First-principles data

formula & system & functional & remark & favored charge state with the Fermi energy at the 4H-SiC VBM [e] & defect charge state with the Fermi level at the conduction band edge of 4H-SiC [e] \\
\hline
hydrogen interstitial near the interface of nitrided SiO2 on polar 4H-SiC surfaces & 4.7 Å into the 4H-SiC from interface 2, the C face, (000-1), of 4H-SiC against nitrided SiO2, bonded to 1 C at charge +1, bonded to 4 Si at charge -1 & HISS & one site in one model; shallow levels aren't counted; its depth differs with its charge & 1 & -1 \\
C at an interstitial site near the interface between (0001)-oriented 4H-SiC and its Al2O3 overlayer & d = 0.6 Å into a-Al2O3, interface 2 (4H-SiC C face, (000-1)), 1C+1O bonded at charge +2, 1Al+1C+1O bonded at charge -4 & TASK & one site in one model; shallow levels aren't counted; includes a wider rearrangement of the stack & 0.00 & -4 \\